DFT results

HSE run on KLiYF5 (P21/c), (010)-oriented surface, F termination above Li, from the bulk band edges finished: E_vac − E_CBM = 0.31 eV